Relaxed structures from a DFT study of interstitial C next to interstitial F in SiC (P63mc); 4H polytype

They can include metastable forms, forms that only their symmetry keeps from distorting, and reference structures, such as a clean host or a free molecule. Many lattices were held, and may come from another functional. Learned potentials proposed many of the starting structures, and made any amorphous part.

A supercell with the defect (49 C, 1 F and 48 Si atoms, charge -2, net moment 1 μB), relaxed in r2SCAN:
98
Lattice="9.2337 5.3311 0 -9.2337 5.3311 0 0 5.3311 10.0772" pbc="T T T"
Si 1.462 2.661 0.005
Si 1.613 7.992 0.003
Si 4.414 2.632 0.052
Si -1.344 7.978 0.054
F -3.082 7.356 0.563
C -1.546 2.67 1.89
C 1.504 2.659 1.899
C -6.165 5.33 1.891
C -3.078 5.308 1.907
C 0.008 5.332 1.891
C 3.073 5.338 1.886
C 6.156 5.304 1.87
C 1.571 7.991 1.898
C 4.622 7.999 1.889
C 0.005 10.67 1.887
C -4.738 8.014 1.982
C -1.421 8.015 1.982
Si -0.015 1.775 2.518
Si -4.614 4.443 2.521
Si -1.54 4.444 2.523
Si 1.536 4.436 2.518
Si 4.595 4.443 2.522
Si -3.078 7.136 2.48
Si 3.09 7.106 2.516
Si 6.156 7.096 2.505
Si -1.516 9.775 2.524
Si 1.542 9.766 2.518
Si -6.206 7.099 2.563
Si 0.05 7.1 2.563
C -1.535 4.441 4.412
C 1.539 4.43 4.414
C -6.173 7.088 4.446
C -3.077 7.125 4.392
C 0.018 7.09 4.447
C 3.075 7.099 4.401
C 6.156 7.1 4.394
C -4.617 9.78 4.421
C -1.537 9.781 4.421
C 1.54 9.761 4.416
C 4.615 9.771 4.411
C 0.001 12.431 4.405
Si 3.072 5.328 5.037
Si -3.077 5.359 5.012
Si -4.617 7.996 5.035
Si -1.539 7.996 5.035
Si 4.614 7.984 5.026
Si 7.694 7.986 5.03
Si -3.078 10.665 5.046
Si 0.005 10.659 5.039
Si 0 5.318 5.058
Si -7.702 7.988 5.053
Si 1.546 7.987 5.053
Si 3.079 10.648 5.058
C -0.009 5.321 6.942
C -4.621 8.005 6.922
C -1.536 8.007 6.921
C 1.542 7.994 6.93
C 4.613 7.973 6.88
C -6.175 10.656 6.913
C -3.079 10.663 6.93
C 0.016 10.659 6.915
C 3.085 10.651 6.942
C 6.157 10.726 6.863
C -1.543 13.309 6.887
C 1.533 13.326 6.93
Si 6.152 8.98 7.519
Si -4.637 11.555 7.54
Si -1.525 11.558 7.543
Si -1.546 6.224 7.563
Si 1.529 6.219 7.561
Si -6.16 8.887 7.555
Si -3.079 8.892 7.557
Si 0.001 8.89 7.556
Si 3.095 8.874 7.586
Si 1.547 11.551 7.562
Si 4.624 11.551 7.562
Si -0.021 14.208 7.587
C 5.428 9.122 9.22
C 6.869 9.154 9.242
C -6.129 8.893 9.45
C -3.078 8.92 9.449
C -4.699 11.515 9.412
C -1.458 11.524 9.414
C 1.52 6.227 9.455
C -1.511 6.317 9.453
C -0.025 8.902 9.451
C 2.916 8.884 9.467
C 1.562 11.56 9.455
C 4.608 11.628 9.453
C 0.158 14.219 9.465
Si 6.175 10.732 10.047
Si -0.004 5.329 10.066
Si -4.603 8.044 10.073
Si -1.548 8.053 10.074
Si -6.185 10.651 10.064
Si -3.077 10.712 10.063
Si 0.032 10.659 10.064
Si 3.089 10.655 10.065

A supercell with the defect (49 C, 1 F and 48 Si atoms, charge -2, net moment 1 μB), relaxed in HSE06:
98
Lattice="9.2337 5.3311 0 -9.2337 5.3311 0 0 5.3311 10.0772" pbc="T T T"
Si 1.462 2.66 0.005
Si 1.613 7.991 0.003
Si 4.416 2.631 0.052
Si -1.347 7.976 0.054
F -3.081 7.355 0.558
C -1.546 2.67 1.891
C 1.504 2.659 1.9
C -6.165 5.33 1.892
C -3.078 5.309 1.907
C 0.009 5.332 1.892
C 3.074 5.337 1.886
C 6.157 5.305 1.87
C 1.57 7.991 1.899
C 4.622 7.999 1.889
C 0.005 10.67 1.888
C -4.736 8.012 1.981
C -1.423 8.014 1.982
Si -0.015 1.775 2.518
Si -4.615 4.444 2.521
Si -1.54 4.445 2.523
Si 1.537 4.435 2.518
Si 4.596 4.443 2.522
Si -3.078 7.136 2.479
Si 3.091 7.106 2.516
Si 6.156 7.096 2.504
Si -1.517 9.775 2.524
Si 1.542 9.766 2.519
Si -6.206 7.099 2.564
Si 0.05 7.1 2.563
C -1.535 4.441 4.412
C 1.538 4.43 4.415
C -6.173 7.088 4.447
C -3.077 7.125 4.391
C 0.018 7.09 4.448
C 3.075 7.099 4.401
C 6.156 7.099 4.393
C -4.617 9.78 4.42
C -1.537 9.781 4.422
C 1.54 9.761 4.416
C 4.615 9.771 4.411
C 0.001 12.431 4.405
Si 3.072 5.328 5.037
Si -3.077 5.359 5.009
Si -4.617 7.995 5.035
Si -1.539 7.996 5.035
Si 4.613 7.984 5.024
Si 7.694 7.986 5.028
Si -3.078 10.665 5.045
Si 0.005 10.659 5.039
Si 0 5.318 5.059
Si -7.703 7.988 5.054
Si 1.547 7.987 5.054
Si 3.079 10.647 5.058
C -0.009 5.321 6.943
C -4.621 8.004 6.922
C -1.535 8.006 6.922
C 1.544 7.995 6.932
C 4.614 7.973 6.878
C -6.175 10.656 6.914
C -3.079 10.663 6.93
C 0.016 10.659 6.915
C 3.086 10.651 6.943
C 6.156 10.727 6.861
C -1.546 13.309 6.886
C 1.531 13.326 6.931
Si 6.151 8.98 7.513
Si -4.637 11.555 7.54
Si -1.525 11.557 7.543
Si -1.546 6.222 7.565
Si 1.529 6.219 7.562
Si -6.161 8.886 7.555
Si -3.079 8.891 7.557
Si 0.002 8.889 7.556
Si 3.101 8.874 7.588
Si 4.625 11.549 7.563
Si 1.547 11.551 7.562
Si -0.026 14.208 7.589
C 5.429 9.125 9.218
C 6.868 9.156 9.24
C -3.078 8.922 9.449
C -4.7 11.514 9.412
C -1.457 11.524 9.415
C 1.518 6.226 9.456
C -1.512 6.32 9.455
C -6.131 8.894 9.45
C -0.023 8.903 9.451
C 2.918 8.882 9.468
C 1.564 11.559 9.456
C 4.608 11.63 9.454
C 0.156 14.217 9.467
Si 6.174 10.738 10.045
Si -4.603 8.046 10.072
Si -1.547 8.056 10.074
Si -6.187 10.651 10.064
Si -3.077 10.714 10.063
Si 0.034 10.659 10.064
Si 3.093 10.653 10.064
Si 9.226 10.659 10.065

A supercell with the defect (49 C, 1 F and 48 Si atoms, charge -2, net moment 1 μB), relaxed in PBEsol:
98
Lattice="9.2337 5.3311 0 -9.2337 5.3311 0 0 5.3311 10.0772" pbc="T T T"
Si 1.459 2.659 0.007
Si 1.616 7.991 0.005
Si 4.409 2.634 0.053
Si -1.338 7.979 0.055
F -3.081 7.367 0.553
C -1.547 2.67 1.891
C 1.504 2.659 1.9
C -6.165 5.329 1.891
C -3.078 5.311 1.906
C 0.009 5.331 1.892
C 3.073 5.338 1.886
C 6.156 5.304 1.872
C 1.57 7.991 1.899
C 4.622 7.999 1.889
C 0.005 10.67 1.887
C -4.736 8.012 1.983
C -1.423 8.013 1.984
Si -0.016 1.775 2.519
Si -4.615 4.444 2.52
Si -1.54 4.446 2.522
Si 1.538 4.435 2.518
Si 4.596 4.444 2.523
Si -3.078 7.137 2.486
Si 3.091 7.105 2.516
Si 6.156 7.095 2.505
Si -1.517 9.776 2.524
Si 1.541 9.766 2.518
Si -6.208 7.096 2.565
Si 0.052 7.097 2.565
C -1.535 4.44 4.411
C 1.539 4.429 4.414
C -6.173 7.087 4.448
C -3.077 7.126 4.391
C 0.018 7.089 4.449
C 3.075 7.098 4.401
C 6.156 7.098 4.393
C -4.617 9.779 4.421
C -1.537 9.78 4.422
C 1.54 9.76 4.415
C 4.615 9.77 4.41
C 0.001 12.43 4.405
Si 3.072 5.327 5.038
Si -3.077 5.359 5.006
Si -4.617 7.994 5.036
Si -1.538 7.995 5.036
Si 4.613 7.983 5.021
Si 7.694 7.985 5.025
Si -3.078 10.663 5.047
Si 0.005 10.658 5.039
Si 0 5.317 5.06
Si -7.703 7.987 5.055
Si 1.547 7.986 5.055
Si 3.079 10.646 5.059
C -0.009 5.319 6.944
C -4.622 8.001 6.924
C -1.535 8.004 6.923
C 1.546 7.995 6.933
C 4.615 7.971 6.879
C 3.085 10.65 6.943
C -6.176 10.655 6.914
C -3.08 10.661 6.932
C 0.016 10.658 6.915
C 6.157 10.726 6.857
C -1.547 13.307 6.887
C 1.528 13.326 6.932
Si 6.151 8.976 7.494
Si -4.637 11.552 7.54
Si -1.526 11.554 7.543
Si -1.547 6.219 7.564
Si 1.529 6.219 7.563
Si -6.162 8.885 7.555
Si -3.079 8.888 7.557
Si 0.002 8.888 7.557
Si 3.101 8.875 7.589
Si 4.625 11.546 7.563
Si 1.546 11.551 7.562
Si -0.028 14.208 7.59
C 5.431 9.134 9.211
C 6.87 9.165 9.232
C -6.129 8.895 9.449
C -3.078 8.922 9.449
C -4.698 11.517 9.412
C -1.458 11.526 9.415
C 1.519 6.227 9.456
C -1.511 6.318 9.455
C -0.025 8.903 9.451
C 2.915 8.886 9.467
C 1.564 11.56 9.456
C 4.608 11.629 9.454
C 0.16 14.22 9.465
Si -4.602 8.049 10.074
Si -1.548 8.058 10.076
Si -6.187 10.652 10.066
Si -3.077 10.712 10.062
Si 0.036 10.659 10.066
Si 3.094 10.653 10.066
Si 6.173 10.746 10.055
Si 9.226 10.659 10.066

A supercell with the defect (49 C, 1 F and 48 Si atoms, charge -2, net moment 1 μB), relaxed in RPBE:
98
Lattice="9.2337 5.3311 0 -9.2337 5.3311 0 0 5.3311 10.0772" pbc="T T T"
Si 1.458 2.659 0.007
Si 1.618 7.99 0.005
Si 4.405 2.635 0.052
Si -1.334 7.979 0.054
F -3.081 7.363 0.553
C -1.547 2.67 1.891
C 1.504 2.659 1.9
C -6.165 5.33 1.891
C -3.078 5.309 1.907
C 0.009 5.331 1.892
C 3.073 5.338 1.886
C 6.156 5.303 1.871
C 1.571 7.991 1.899
C 4.622 7.999 1.889
C 0.005 10.67 1.887
C -4.737 8.013 1.985
C -1.422 8.014 1.985
Si -0.016 1.775 2.519
Si -4.615 4.444 2.521
Si -1.54 4.445 2.522
Si 1.537 4.435 2.518
Si 4.596 4.444 2.523
Si -3.078 7.136 2.489
Si 3.091 7.105 2.516
Si 6.156 7.095 2.505
Si -1.517 9.776 2.524
Si 1.541 9.766 2.519
Si -6.208 7.097 2.566
Si 0.052 7.098 2.565
C -1.535 4.44 4.411
C 1.539 4.429 4.414
C -6.173 7.087 4.448
C -3.077 7.126 4.393
C 0.018 7.089 4.449
C 3.075 7.098 4.401
C 6.156 7.098 4.392
C -4.617 9.779 4.421
C -1.537 9.78 4.422
C 1.54 9.76 4.415
C 4.615 9.77 4.41
C 0.001 12.43 4.404
Si 3.072 5.327 5.037
Si -3.077 5.359 5.006
Si -4.618 7.995 5.036
Si -1.538 7.996 5.036
Si 4.613 7.983 5.021
Si 7.694 7.985 5.025
Si -3.078 10.664 5.047
Si 0.005 10.658 5.039
Si 0 5.317 5.06
Si -7.703 7.987 5.055
Si 1.547 7.986 5.055
Si 3.078 10.646 5.059
C -0.009 5.32 6.944
C -4.622 8.002 6.924
C -1.535 8.004 6.923
C 1.546 7.995 6.933
C 4.615 7.971 6.879
C 3.085 10.65 6.943
C -6.176 10.655 6.913
C -3.079 10.661 6.932
C 0.016 10.658 6.915
C 6.156 10.727 6.856
C -1.546 13.307 6.886
C 1.529 13.326 6.932
Si 6.152 8.977 7.498
Si -4.637 11.552 7.539
Si -1.525 11.554 7.542
Si -1.547 6.219 7.565
Si 1.529 6.219 7.562
Si -6.162 8.885 7.555
Si -3.079 8.889 7.557
Si 0.002 8.888 7.556
Si 3.101 8.875 7.588
Si 4.625 11.546 7.563
Si 1.546 11.551 7.562
Si -0.027 14.208 7.589
C 5.426 9.136 9.212
C 6.875 9.164 9.231
C -6.128 8.895 9.449
C -3.078 8.922 9.449
C -4.701 11.516 9.41
C -1.456 11.524 9.413
C 1.518 6.227 9.456
C -1.511 6.319 9.455
C -0.026 8.903 9.45
C 2.911 8.886 9.467
C 1.565 11.559 9.455
C 4.607 11.632 9.454
C 0.164 14.22 9.464
Si -4.602 8.049 10.074
Si -1.549 8.058 10.076
Si -6.188 10.652 10.065
Si -3.077 10.711 10.061
Si 0.036 10.659 10.065
Si 3.094 10.654 10.065
Si 6.172 10.744 10.053
Si 9.226 10.659 10.066
